formula & space group & method & result \\
\hline
Cd₈Si₈Sb₁₅Te & C2 & HSEsol & density 5.43 g/cm^3; decomposition energy ΔE_d (compound minus competing phases) 104 meV atom⁻¹ \\
lutetium ruthenium tantalum oxide Lu₁₂RuTa₃O₂₈ & C2 & r2SCAN meta-GGA & density 9.52 g/cm^3; decomposition energy ΔE_d (compound minus competing phases) 7 meV atom⁻¹; cohesive energy (E_coh) 7.17 eV/atom \\